Simulation summary

Crystal & Symmetry & System & Method & Remark & Result \\
\hline
a shorted capacitor of wurtzite Al0.67Sc0.33N (0001) between Ti-ended TiN(111) electrodes & - & 8 cation planes thick, ordered alloy with zigzag chains of the rarer cation, rock-salt TiN strained to fit the film, single domain, with 1/3 O added for each outermost cation at its top interface, at the bottom electrode & spin-polarized r2SCAN+rVV10 on geometries relaxed without spin & the same calculation in r2SCAN+rVV10 missed its lab check; the electrode is strained by up to 5.6%; an interface reacted; sensitive to spin; carriers spilled into the film in r2SCAN+rVV10, so barriers and fields reflect a pinned band edge, not the interface; includes any change in the interface's bonding & ferroelectric modulation of the electron barrier height (polarisation away from minus towards the electrode) -1.15 eV \\
zinc-blende GaP & - & vacancy on the P sublattice paired with Te at the P position (V$_{\mathrm{P}}$–Te$_{\mathrm{P}}$), charge +1, spin 1/2, about C1 symmetry, nucleus: Ga with 3 P at 2.37 to 2.38 Å, with the most spin & PBEsol on HSE06 geometries & this charge is never the stable one & integrated spin magnetization in the atom's Voronoi volume 0.327 electrons \\
bilayer of PtSSe (S-Pt-Se from the bottom) in AbC CbA stacking & - & sites labeled bottom to top, uppercase for anions and lowercase for cations & rev-vdW-DF2 & not checked against measurements & electrostatic potential jump from the vacuum below to the vacuum above 1292.7 mV \\
HfO$_{2}$ & Pca2$_{1}$ & N at the O position paired with N at the O position (N$_{\mathrm{O}}$–N$_{\mathrm{O}}$), charge -1, spin 1/2, on the O site with 3 Hf at a mean 2.10 Å and the O site with 4 Hf at a mean 2.18 Å, about C1 symmetry, nucleus: Hf with 6 O at 2.04 to 2.27 Å and 1 N at 2.17 Å, 2.17 Å from the atom with the most spin & HSE06 hybrid DFT & this charge is never the stable one; the electron may be partly the host's own; the isotropic part lacks core polarization & isotropic hyperfine coupling constant of ¹⁷⁷Hf -22.9 MHz; axial part (A∥ − A$_{iso}$)/2 of the ¹⁷⁷Hf hyperfine tensor -0.45 MHz \\
α-Al$_{2}$O$_{3}$ & - & vacancy on the Al sublattice paired with Y at the Al position (V$_{\mathrm{Al}}$–Y$_{\mathrm{Al}}$), in the q = -3 charge state & r2SCAN meta-GGA & - & Bader partial charge q on one oxygen atom lying 4.1 Å from the defect center -1.64 e; Bader partial charge q on one oxygen atom lying 4.3 Å from the defect center -1.65 e; Bader partial charge q on one oxygen atom lying 4.5 Å from the defect center -1.64 e; Bader partial charge q on one oxygen atom lying 4.6 Å from the defect center -1.63 e; Bader partial charge q on one aluminum atom lying 5.0 Å from the defect center 2.51 e \\
*RuCl2(CO)3 decomposition to *RuCl2(CO)2 + *CO over the Al-terminated (100) facet of RuAl already covered by 13.0 H adatoms per nm² & - & 1.07 nm² cell & harmonic transition-state theory on rev-vdW-DF2 & this method missed its lab check on clean surfaces' barriers; the layer rearranges into a higher form than its reference, and a lower one may exist; it may split as it lands; the barrier may be too high, as the path starts above the reactants' lowest state; may be too fast, as any rise to the separated fragments isn't counted & log10 of the forward rate constant in s⁻¹ at 200 °C 6.2; log10 of the forward rate constant in s⁻¹ at 300 °C 7.5; log10 of the forward rate constant in s⁻¹ at 400 °C 8.4 \\
initially bare Ir(111), after adsorbing 23.6 O per nm² & - & 0.76 nm² cell & r2SCAN+rVV10 & a rebuilt layer, which a real surface needn't reach; r2SCAN+rVV10's magnetism here may be an artefact & mean Bader charge before the modification, lifted surface Ir bonded to 4 O of the added atoms -0.07 e; average Bader charge after modification on lifted surface Ir bonded to 4 added O 1.40 e; mean length before the modification step of the back bonds to iridium that remain intact, at a lifted surface iridium atom bonded to 4 of the added oxygen atoms 2.711 angstrom; ⟨d_Ir–Ir⟩ of intact back bonds on the modified surface (lifted surface Ir bearing 4 added O) 2.766 angstrom \\
amorphous Ga-Zn mixed oxide with a molar Ga-to-Zn ratio of 5:1 & - & O atom (of those within 4 Å) whose 1s level changes most at an O vacancy (charge 0) & r2SCAN ΔSCF & not checked against measurements; a learned potential made the glass; some sites include a lasting rearrangement of the glass & O 1s XPS binding-energy shift from the element's average in the defect-free film (mean over the 7 sites 3-fold coordinated by Ga) -0.22 eV; average O 1s BE shift for the 3 sites with 3 Ga and 1 Zn nearest neighbors (vs. the O mean in the defect-free film) -0.05 eV \\
atomic H adsorbate on Si-terminated PtSi(011), indexed with b < a < c, with a preadsorbed F density of 7.6 per nm² & - & lateral cell area: 1.58 nm² & rev-vdW-DF2 & the surface itself rearranges; the layer rearranges into a lower form than its reference; an adsorbed state may be short-lived; the layer has a lower arrangement that the search missed; may include a further rebuilding of the surface & d$_{min}$(H–Pt), adsorbate H to surface Pt 1.59 angstrom \\
Al$_{3}$Ru$_{2}$ & I4/mmm & vacancy-mediated Os diffusion, substitutional on the Ru site, paired with V_Ru & PBEsol on r2SCAN geometries & the same calculation in r2SCAN missed its lab check; an upper bound & Q at fixed vacancy concentration 3.06 eV \\
amorphous InGaZnO_x (In/Ga/Zn molar ratio 4/2/3) & - & In atom (neighbours O at 2.14, 2.15, 2.18, 2.23, 2.23 and 2.37 Å; nearest metal Zn at 3.02 Å; 4.8 Å from the defect) at an O vacancy with one H 2.8 Å away (charge 0; as H on metal; the missing O was bonded to 2 In and 1 Ga; the metals nearest to the vacant site are Ga at 1.8 Å, Ga at 2.3 Å, In at 2.4 Å, Zn at 2.5 Å and In at 2.9 Å) & HSE06 on r2SCAN geometries & not checked against measurements; a learned potential made the glass; it may ionize in a larger cell; this method's Ga and In couplings were 30 to 70% too small in two measured radicals; the isotropic part lacks core polarization; this form is never the stable one in HSE06 & isotropic hyperfine parameter a for In-115 91.0 MHz; ¹¹⁵In A-tensor principal value (smallest by absolute value) 89.0 MHz; intermediate-magnitude principal value of the ¹¹⁵In hyperfine tensor 89.0 MHz; ¹¹⁵In A-tensor principal value (largest by absolute value) 96.0 MHz \\
ZrB$_{2}$ & P6/mmm & Si at the B position (Si$_{\mathrm{B}}$), chemical-potential range limited by precipitation of the pure elements or by vacancies forming spontaneously, without other compounds as competing phases & RPBE on r2SCAN geometries & not checked against measurements; may not be converged with the cell's size & solution energy of Si under Zr-rich conditions, relative to bulk Si 0.65 eV; solution energy of Si under B-rich conditions, relative to bulk Si 2.14 eV \\
amorphous Ga-Zn mixed oxide with a molar Ga-to-Zn ratio of 1:1 & - & O atom (bonded to 2 Ga and 1 Zn; 2.90 Å from the defect) at an O vacancy holding one H (charge +1; as H on metal; the missing O was bonded to 2 Ga and 1 Zn; nearest metals Ga at 1.8 Å, Zn at 2.1 Å, Ga at 2.8 Å, Zn at 2.9 Å and Ga at 3.2 Å) & HSE06 on r2SCAN geometries & such values missed their lab check; a learned potential made the glass & ¹⁷O quadrupolar coupling constant C_Q 6.05 MHz \\
amorphous Ga-Zn mixed oxide with a molar Ga-to-Zn ratio of 2:1 & - & O atom (neighbours Ga at 1.84 Å (which has 5 O), Ga at 1.85 Å (4 O), Ga at 1.86 Å (4 O)), quenched, defect-free, sample ID 3, 1 eV broadening applied, energy calibrant: measured ZnO peak & LAK with a full core hole on r2SCAN geometries & not checked against measurements; a learned potential made the glass & cross section at the 1st of 3 maxima in the O K-edge NEXAFS spectrum 1.37 Mb; σ$_{peak}$ (O K-edge, 2nd of 3 peaks) 1.09 Mb; σ$_{abs}$ at the 3rd of 3 O K-edge peaks 0.33 Mb \\
a 4-atom Ag cluster on bare rutile TiO2(110) & - & lowest heaped or upright form & r2SCAN+rVV10 & depends on the slab's thickness & shortest Ag-Ag bond length in the cluster 2.61 angstrom; shortest bond length to surface O 2.21 angstrom; cluster charge by Bader (QTAIM) partitioning 0.87 e; cluster-projected net spin moment, Hirshfeld scheme 0.8 μB; metal–support adhesion energy of the whole cluster, with the free cluster held in its adsorbed shape (positive if bound) 2.98 eV \\
Si$_{2}$H$_{6}$ on the clean Ti-terminated TiN(111) surface & - & non-dissociative adsorption, θ = 1.08 nm⁻² & r2SCAN+rVV10 & this method missed its lab check; the slab's magnetism is unchecked; the slab's magnetism is probably much exaggerated; at best metastable, as a reacted form is lower in r2SCAN+rVV10 & energy of adsorption, negative when adsorption is favorable -1.97 eV \\
otherwise clean Si(001)-2×1 with its in-plane lattice constant strained by −1.5% & - & reaction SiH2Cl* → SiHCl* + H* (decomposition of an adsorbed fragment; the group's H moves to a surface Si atom that is three or more bonds from its site, and its Si atom bonds to a surface Si atom that is two bonds from its site) at the two atoms of one dimer (Si-SiH2Cl and Si-Cl), lateral cell area of 2.29 nm² & transition-state theory on r2SCAN+rVV10 & this method missed its lab check on barriers; a bare dimer is flat rather than buckled in some state; a spin crossing wasn't calculated; the reference surface relaxed to a lower form & log₁₀ of the first-order rate constant for barrier crossing at 400 °C, in s⁻¹ 6.1; log₁₀ of the first-order rate constant for barrier crossing at 600 °C, in s⁻¹ 7.6; log₁₀ of the first-order rate constant for barrier crossing at 800 °C, in s⁻¹ 8.6; log₁₀ of the first-order rate constant for barrier crossing at 1000 °C, in s⁻¹ 9.3 \\
amorphous In-Ga-Zn oxide (In:Ga:Zn = 1:3:2) & - & O atom (bonded to 1 In and 2 Ga; 3.65 Å from the defect) at an O vacancy with one H 3.6 Å away (charge -1; as H on metal; the missing O was bonded to 1 Ga and 3 Zn; the metals nearest to the vacant site are Zn at 1.2 Å, Ga at 1.6 Å, Zn at 2.4 Å, Ga at 3.0 Å and Ga at 3.5 Å) & LAK on r2SCAN geometries & such values missed their lab check; a learned potential made the glass; metals trap two of the electrons, and in HSE06 such forms are almost never as stable as charge +1 & ¹⁷O quadrupolar coupling constant C_Q 5.25 MHz \\
the gas-phase protolysis Ta(OH)3Br2 + H2O → Ta(OH)4Br + HBr & - & - & ωB97X-D3(BJ) & - & ΔS$_{r}$(T = 298 K, P = 1 bar) -8.5 J/(mol K); zero-point energy correction to the reaction enthalpy -7.8 kJ mol⁻¹ \\
SiCH3* on Si-terminated TaSi2(10-12) precovered with 11.8 Si*/nm² & - & 1.53 nm² cell & rev-vdW-DF2 & this method missed its lab check on clean surfaces; the surface itself rearranges & energy of formation from CH$_{4}$(g), SiH$_{4}$(g) and H$_{2}$(g) -0.24 eV; adsorption energy difference from the bare surface (positive if weaker) 0.34 eV \\
amorphous InGaZnO_x (In/Ga/Zn molar ratio 5/1/3) & - & In atom (bonded to 5 O; 2.97 Å from the defect) at two interstitial H from a split H2 (charge 0; as one H on metal and a hydroxyl; the metals nearest to either H are Zn at 1.7 Å, Zn at 2.0 Å, In at 2.5 Å, In at 2.6 Å and In at 2.6 Å) & HSE06 on r2SCAN geometries & such values missed their lab check, which had only other elements; a learned potential made the glass & ¹¹⁵In C_Q 133 MHz \\
monolayer MoTe$_{2}$ with an adsorbed In_2 cluster & - & most favorable lying-down configuration & r2SCAN+rVV10 & - & shortest In-In bond length in the cluster 3.28 angstrom; shortest bond length to surface Te 3.04 angstrom; cluster charge by Bader (QTAIM) partitioning 0.66 e; cluster-projected net spin moment, Hirshfeld scheme 0.7 μB; metal–support adhesion energy of the whole cluster, with the free cluster held in its adsorbed shape (positive if bound) 1.48 eV \\
β-Ga$_{2}$O$_{3}$ & C2/m & vacancy on the O sublattice paired with S at the O position (V$_{\mathrm{O}}$–S$_{\mathrm{O}}$), O sites: CN = 3 to Ga, d$_{avg}$ = 1.91 Å, and CN = 3 to Ga, d$_{avg}$ = 1.91 Å, M = 0 μB (q = +2), 1 μB (q = +1), metastable at q = +2 & r2SCAN meta-GGA & one charge is never the lowest (negative U); one vibration describes it poorly; from an extrapolated curve; such barriers missed their lab check, and real ones can be far lower & classical barrier for electron capture at charge state +2 (configuration-coordinate diagram) 0.14 eV; ΔE$_{b}$ for e⁻ capture (Marcus), initial charge state +2 0.10 eV \\
Si vacancy with added H near the interface of nitrided SiO2 on 4H-SiC(11-20) & - & site 2.2 Å into 4H-SiC from slab interface 1 & r2SCAN meta-GGA & one site in one model; the defect moves or rebonds away from this site; includes a wider rearrangement of the stack; a broken-symmetry spin state; not checked against measurements & energy released on binding a free H atom, with the defect in charge state 0 both before and after 3.71 eV \\
the gas-phase protolysis Ti(OH)2Br2 + H2O → Ti(OH)3Br + HBr & - & - & ωB97X-D3(BJ) & - & internuclear separation of the reacting Ti–Br bond in the first reactant 2.34 angstrom; Mayer bond order of the first reactant's reacting titanium–bromine bond 1.07; Hirshfeld charge q_Ti in reactant 1 0.52 e; length of the hydrogen–oxygen bond that reacts in the second reactant 0.96 angstrom; Mayer's bond order for the reacting hydrogen-oxygen bond in the second-listed reactant 1.00 \\
bare CoSi2(111), ending in a Si-Co-Si trilayer & - & ordered monolayer of the phosphonic acid C4H11O3P (R-PO(OH)2 → RPO3H* + ½ H2, R = butyl), 4.1 molecules per nm², 2 per cell & optB88-vdW on rev-vdW-DF2 geometries & not checked against measurements; a packing that reacted further is lower, so the layer may not last & grafting energy per molecule from the vapour onto the ungrafted surface (favourable when negative) -2.42 eV \\
wurtzite GaN & P63mc & Sn on Ga's site next to interstitial N, in its lowest form at each charge & HSE06 hybrid DFT & the pair may not be bound; not checked against measurements & lowest of the three principal elastic dipole components, charge +1, Fermi level pinned to the VBM (positive = lattice dilation) 15.8 eV; elastic dipole P$_{mid}$ (intermediate eigenvalue, positive for outward expansion of the crystal), charge +1, E$_{F}$ = VBM 21.3 eV; largest principal value of the elastic dipole tensor in charge state +1 with the Fermi level at the VBM (positive for lattice expansion) 32.5 eV \\
chd adsorbed on Ru(0001) precovered with 1.3 hfac per nm² & - & 1.59 nm² cell, chd: 1,3-cyclohexadiene, hfac: hexafluoroacetylacetonate & rev-vdW-DF2 & - & d$_{min}$(C–Ru), adsorbate C to surface Ru 2.18 angstrom; d$_{min}$(H–Ru), adsorbate H to surface Ru 1.87 angstrom; longest carbon-carbon bond length in the adsorbate 1.53 angstrom; C–H bond distance in the adsorbate 1.16 angstrom \\
amorphous In-Zn oxide (In:Zn = 2:1) & - & O atom (bonded to 3 In and 1 Zn; 2.87 Å from the defect) at interstitial H (charge +1; as a hydroxyl; nearest metals Zn at 2.4 Å, In at 2.5 Å, Zn at 2.5 Å, In at 2.9 Å and Zn at 3.1 Å) & LAK on r2SCAN geometries & such values missed their lab check; a learned potential made the glass & ¹⁷O quadrupolar coupling constant C_Q 3.22 MHz \\
free-standing (0001) film of hexagonal La$_{2}$O$_{3}$, space group P-3m1, 4 cation layers thick & - & (2×2) cell, 1 groups of 3 O, each group replaced by 2 N, on each face per 53 Å² cell, indexed on a 3.9 × 3.9 × 6.1 Å cell & r2SCAN on r2SCAN+rVV10 geometries & not checked against measurements & E$_{surf}$ (mean of both faces, relative to the crystal and free NH3 and H2O at 0 K) 3.0 J/m²; energy relative to the bulk hexagonal (P-3m1) phase and free NH3 and H2O at 0 K 1249.3 meV per cation; reaction energy ΔE of the bare slab with NH$_{3}$, giving off H$_{2}$O, per 3 O removed and 2 N incorporated (ΔE < 0 favourable) 7.355 eV; abs. face-to-face vacuum-level offset 0.00 eV \\
substitutional Y on the W site with an adjacent H adatom in freestanding single-layer 2H-WS$_{2}$ & - & - & HSE06 hybrid DFT & the same atoms are lower as another defect; the spin is unsure; such sites, shapes and spins missed their lab check & M$_{tot}$ (spin only, q = +1) 1 μB \\
OH-covered a-InGaZnO$_{4}$ with 6.9 OH nm⁻² & - & reaction O-HfCl3* + H2O → O-HfCl2(OH)* + HCl (co-reactant's ligand exchange; following O-H* + HfCl4 → O-HfCl3* + HCl; the grafted Hf is bonded to one O and one OH of the surface), lateral cell area of 1.16 nm² & r2SCAN+rVV10 & this method missed its lab check on barriers; a higher saddle may lie on the way; one patch of a glass that a learned potential made; other bonds change too; the reference surface relaxed to a lower form; the saddle may be that of another motion & transition-state energy relative to the adsorbed state 1.32 eV; transition state energy with respect to the isolated reactants 0.08 eV; effective energy barrier including the desorption step (largest climb from any state to any later state) 1.57 eV \\